Calculated properties

Formula; Symmetry; Case; Functional; Remark; Result; observed
Nb5Sn; Cmmm; -; r2SCAN; -; magnetization M 0.00 μB per atom; -
Nb3O; R-3c; (10-10) face; r2SCAN; -; surface energy per unit area 2.11 J/m²; -
LiMg3Pb2; Pn-3m; -; r2SCAN; -; E_form -0.18 eV/atom; -
Ti3Zn2O; P4132; -; r2SCAN; the magnetic order is undecided; "maximum atomic magnetic moment μ_max 0.32 μB; saturation magnetisation μ_0M_s 0.24 T; unsigned degree of spin polarisation at EF 34 %"; -
Ti6Zn5In; Immm; -; r2SCAN; -; bulk elastic modulus 112 GPa; -
LaPdCuSi2; I-4m2; pair: Cu Pd; PET-MAD, in a cluster expansion on structures that the potential relaxed and DFT didn't; not scaled to DFT; "degree of antisite disorder at T = 1000 K from an ML-potential cluster expansion rescaled to DFT 50 %; DFT-scaled ordering energy (ML potential cluster expansion) -3 meV/atom"; -
θ-Al2O3; -; -; r2SCAN; -; "modulus of rigidity 113 GPa; elastic modulus (E) 287 GPa"; Al2O3 (α, R-3c): shear modulus = 150 GPa (long fibre, about 10 um diameter), Young's modulus = 390 GPa (ceramic)
SrSn3Se4; Pm-3m; -; r2SCAN; -; E_form -0.90 eV/atom; -